Compound  System  Method  Mean La charge state from Bader partitioning, positive for electron loss [e]  Mean Hf charge state from Bader partitioning, positive for electron loss [e]  Mean Zr charge state from Bader partitioning, positive for electron loss [e]  Mean O charge state from Bader partitioning, positive for electron loss [e]
O-deficient La-doped monoclinic Hf0.5Zr0.5O2 (P21/c), 6.25% of cations replaced by La, 1.56% of O sites vacant to balance the dopant and 3.12% more vacant and uncompensated  stress-free, one quasi-random Hf15Zr15La2O61 cell  r²SCAN+rVV10  2.04  2.66  2.58  -1.36